Simulation summary

We ran transition-state theory on optB88-vdW//r2SCAN+rVV10 on the reaction O-[C6H11]* + MoO2Cl2 → O-MoOCl2(O[C6H11])* at a full inhibitor layer of 3-hexyne (bound by hexyne + H* → C6H11*; 2.5 per nm²), less one molecule per cell, on amorphous HfO2 with 6.7 OH per nm² (1.19 nm² cell, gas at 10 Pa) (remark: not checked against measurements; from a constrained structure, not a true saddle; one patch of a glass that a learned potential made; the product can fall back, so it assumes a further step that takes 1 s; with estimated vibrations) and found that its log10(r_net / s⁻¹) per site at 250 °C, competing reactions neglected is -7.3, its log10(r_net / s⁻¹) per site at 400 °C, competing reactions neglected is -8.5 and its log10(r_net / s⁻¹) per site at 550 °C, competing reactions neglected is -9.5.

We ran transition-state theory on rev-vdW-DF2//r2SCAN+rVV10 on the reaction [C4H7O]* + MoO2Cl2 → Cl* + [C4H7O]MoO2Cl* at a full inhibitor layer of butanal (bound by butanal → C4H7O* + ½ H2; 6.1 per nm²), less one molecule per cell, on pristine Co(0001) (surface cell area 1.47 nm², p = 10 Pa) (remark: not checked against measurements; from a constrained structure, not a true saddle; the product can fall back, so it assumes a further step that takes 1 s; the reference layer relaxed to a lower form; the top may be a constrained point on the way into the layer; with estimated vibrations) and found that its log10(r_net / s⁻¹) per site at 250 °C, competing reactions neglected is -3.1, its log10(r_net / s⁻¹) per site at 400 °C, competing reactions neglected is -5.4 and its log10(r_net / s⁻¹) per site at 550 °C, competing reactions neglected is -6.8.

When the reaction Rh(acac)3 → C15H20O6Rh* + H* (by C-H scission; Rh(acac)3 = tris(acetylacetonato)rhodium) at a full inhibitor layer of aniline (bound by aniline → C6H6N* + ½ H2; 1.9 per nm²) on pristine Ru(0001) (surface cell area 1.57 nm², p = 10 Pa) is calculated with transition-state theory on optB88-vdW//r2SCAN+rVV10 (remark: not checked against measurements; assumes that the H is carried off; with estimated vibrations), the log10(r_net / s⁻¹) per site at 150 °C, competing reactions neglected is -0.8, the log10(r_net / s⁻¹) per site at 250 °C, competing reactions neglected is -1.8 and the log10(r_net / s⁻¹) per site at 350 °C, competing reactions neglected is -2.4.

We ran transition-state theory on r2SCAN+rVV10 on the reaction RuO3(OH)* + H2 → RuHO2(OH)2* on disordered RuO2 layer on Ru(0001), with 3.8 OH per nm² (a model of ruthenium's native oxide), carrying the product of O-H* + RuO4 → O-RuO3(OH)* (surface cell area 1.57 nm², p = 10 Pa) (remark: not checked against measurements; its electronic state is in doubt; one patch of a glass that a learned potential made; the product can fall back, so it assumes a further step that takes 1 s; the reference surface relaxed to a lower form; the surface rearranged as it relaxed; with estimated vibrations) and found that its log10(r_net / s⁻¹) per site at 150 °C, competing reactions neglected is -9.6, its log10(r_net / s⁻¹) per site at 250 °C, competing reactions neglected is -8.2, its log10(r_net / s⁻¹) per site at 350 °C, competing reactions neglected is -8.4 and its log10(r_net / s⁻¹) per site at 450 °C, competing reactions neglected is -8.7.